First-principles data

Task: estimate the PBEsol result for a (111)-oriented surface of vacancy-ordered double perovskite Cs$_2$TeBr$_6$ [No. 225] (12.6 Å thick film).
Answer: ionization potential (IP) 5.95 eV

Q: What does vdW-DF3-opt1 give for a (10$\bar{1}$0)-oriented surface of Sc$_2$SiTe [No. 166] (6.8 Å thick film)?
A: The WF is 3.43 eV.

Task: estimate the HSE06 result for the neutral $\mathrm{Vac_{Ge}}$ defect in SrRhGe$_2$Si [No. 107] (pure-element reservoirs, 25-atom supercell) (remark: doubtful: it includes the strain energy of another functional's geometry).
Answer: E$_f$ 1.83 eV

Task: estimate the WC result for a (100)-oriented surface of SnGe$_3$ [No. 10] (H-terminated 6.8 Å slab) (remark: doubtful: a label or description may not fit the structure that was computed).
Answer: ionization potential (IP) 4.31 eV

Q: What does HSE12 give for a (10$\bar{1}$0)-oriented surface of CaPd$_2$Sn [No. 194] (3.9 Å thick film) (remark: doubtful)?
A: The WF is 3.46 eV.

Task: estimate the r2SCAN result for the neutral $\mathrm{Vac_{Al}}$ defect in Y$_3$ZnAl$_2$ [No. 123] (pure-element reservoirs, 24-atom supercell).
Answer: E$_f$ 1.43 eV

Q: What does HSEsol give for Sb substituting for Si in Y3Ag3Si2Ge [P31m] (1 in 6)?
A: The density of states within about 0.4 eV of the Fermi energy is 0.156 states/eV per atom.

Q: What does PBEsol give for a (100)-oriented surface of YTe$_2$ [No. 129] (6.6 Å thick film)?
A: The surface energy γ is 0.72 J m⁻².

Task: estimate the PBEsol result for BaSrH$_2$Br$_4$ [No. 6].
Answer: polycrystalline P-wave velocity 2.841 km/s, polycrystalline shear wave velocity 1.497 km/s and θ$_D$ from the mean sound velocity 165.8 K

Task: estimate the HSE06 result for a (001)-oriented surface of TlAt [No. 225] (14.0 Å thick film).
Answer: surface energy γ 0.06 J m⁻²

Task: estimate the optB86b-vdW result for RbAgO$_2$ [No. 47].
Answer: calculated largest energy gap near the Fermi level 0.811 eV and calculated E$_{LUMO}$ − E$_{HOMO}$ 0.811 eV

Q: What does PBEsol give for Si substituting for N in CuCNS [P63mc] (1 in 8) (remark: doubtful: the moment doesn't fit the electron count, so bands are partly filled on this k-mesh)?
A: The net spin magnetization integrated over the cell is 0.645 Bohr magnetons and the maximum atom-resolved spin moment is 0.064 Bohr magnetons.

Task: estimate the HSE06 result for a (010)-oriented surface of Sc$_2$CuGa$_2$ [No. 12] (6.2 Å thick film).
Answer: calculated bandgap energy 0.00 eV

Q: What does LDA give for a (100)-oriented surface of Ag$_8$Sb [No. 139] (13.0 Å thick film) (remark: doubtful: it includes the strain energy of another functional's geometry)?
A: The surface energy γ is 1.35 J m⁻².

Task: estimate the SevenNet-l3i5 (machine-learned potential) result for the $\mathrm{As_{P}}$ defect in trigonal BiPO$_4$ (1-in-6 replacement).
Answer: energy of substitution 3.98 eV

Task: estimate the LDA result for a (0001)-oriented surface of Mo$_2$Cr [No. 164] (13.2 Å thick film) (remark: doubtful: it includes the strain energy of another functional's geometry).
Answer: surface energy γ 3.36 J m⁻²